Calculated properties

Calculations on ThAgPO (space group #129) with r2SCAN meta-GGA yield a total magnetic moment per atom of 0.00 μ_B/atom.

Calculations on BiTe (space group Fm-3m) with DFT (PBE) yield a total magnetic moment per atom of 0.00 μ_B/atom.

With r2SCAN meta-GGA, we obtain for AcCdInO4 (space group #58) a total magnetic moment per atom of 0.00 μ_B/atom.

With r2SCAN+rVV10, we obtain for NiCN2 (space group #58) a total magnetic moment per atom of 0.00 μ_B/atom.

With DFT (PBE), we obtain for TiNi3 (space group #166) a total magnetic moment per atom of 0.00 μ_B/atom.

With r2SCAN meta-GGA, we obtain for U2O5 (space group R3m) a total magnetic moment per atom of 0.29 μ_B/atom.

Calculations on half-Heusler LuNiSb (space group #216) with r2SCAN meta-GGA yield a total magnetic moment per atom of 0.00 μ_B/atom.

With optB86b-vdW, we obtain for CuSbSe2 (space group #36) a total magnetic moment per atom of 0.00 μ_B/atom.

Calculations on KTiF3 (space group #167) with r2SCAN+U (remark: the magnetic order is undecided) yield a total magnetic moment per atom of 0.00 μ_B/atom.

Calculations on BaAlSiH (space group #164) with r2SCAN meta-GGA yield a total magnetic moment per atom of 0.00 μ_B/atom.

Calculations on BaMo2P2 (space group #139) with r2SCAN meta-GGA yield a total magnetic moment per atom of 0.00 μ_B/atom.

Calculations on Fe2TeF4 (space group #139) with r2SCAN+U yield a total magnetic moment per atom of 0.00 μ_B/atom.

With r2SCAN+rVV10, we obtain for CsTlF3 (space group Fm-3m) a total magnetic moment per atom of 0.00 μ_B/atom.

Calculations on CsP2O4N (space group #31) with r2SCAN meta-GGA yield a total magnetic moment per atom of 0.00 μ_B/atom.

With r2SCAN+rVV10, we obtain for Ba2SbI (space group #166) a total magnetic moment per atom of 0.00 μ_B/atom.

With DFT (PBE), we obtain for GeSi3C4 (space group #31) a total magnetic moment per atom of 0.00 μ_B/atom.

Calculations on Sr3LuTa7O22 (space group P312) with r2SCAN meta-GGA yield a total magnetic moment per atom of 0.00 μ_B/atom.

With r2SCAN meta-GGA, we obtain for ThMnAsN (space group #129) a total magnetic moment per atom of 0.00 μ_B/atom.

Calculations on K3CoF6 (space group #225) with r2SCAN+U yield a total magnetic moment per atom of 0.00 μ_B/atom.

With r2SCAN+rVV10, we obtain for PdNb2S5 (space group #63) a total magnetic moment per atom of 0.00 μ_B/atom.

With r2SCAN meta-GGA, we obtain for MgTi6N3 (space group #166) a total magnetic moment per atom of 0.11 μ_B/atom.

With DFT (PBE), we obtain for Y4Cu3Ga2Ge3 (space group P-6m2) a total magnetic moment per atom of 0.00 μ_B/atom.

With DFT (PBE), we obtain for Ca3Rh8B6 (space group Fmmm) a total magnetic moment per atom of 0.00 μ_B/atom.

Calculations on Sc5B10C4 (space group #10) with r2SCAN meta-GGA yield a total magnetic moment per atom of 0.00 μ_B/atom.

Calculations on NaBiS2 (space group I41/amd) with r2SCAN+rVV10 yield a total magnetic moment per atom of 0.00 μ_B/atom.

Calculations on TbFeH3 (space group Pm-3m) with DFT (PBE) (remark: 4f moments left out) yield a total magnetic moment per atom of 0.00 μ_B/atom.

With r2SCAN+rVV10, we obtain for CsAgLaBrCl4 (space group Ima2) a total magnetic moment per atom of 0.00 μ_B/atom.

Calculations on Na2AgTaS4 (space group #82) with r2SCAN+rVV10 yield a total magnetic moment per atom of 0.00 μ_B/atom.

Calculations on TiAlGe (space group Cmcm) with r2SCAN meta-GGA yield a total magnetic moment per atom of 0.00 μ_B/atom.

Calculations on Rh2Te (space group #225) with DFT (PBE) yield a total magnetic moment per atom of 0.00 μ_B/atom.

With r2SCAN meta-GGA, we obtain for Sr4Pt5Ge3 (space group #146) a total magnetic moment per atom of 0.00 μ_B/atom.

With r2SCAN+U, we obtain for Rb2LiFeF6 (space group #225) a total magnetic moment per atom of 0.00 μ_B/atom.